Calculated properties

ordered HfS1.5Se0.5 in #6, -2.25% (100) biaxial strain by HSE06+D3 -> maximum first-shell Hf–neighbour separation r_max 2.641 Å, relative change in the (100) interplanar spacing 0.787 %
ferroelectric orthorhombic HfO2, +2% (100) biaxial strain by DFT-r2SCAN -> maximum first-shell Hf–neighbour separation r_max 2.263 Å, relative change in the (100) interplanar spacing -1.306 %
MoHfGe in #62, +1% [010] uniaxial strain by DFT-r2SCAN -> maximum first-shell Hf–neighbour separation r_max 3.140 Å, average transverse strain -0.341 %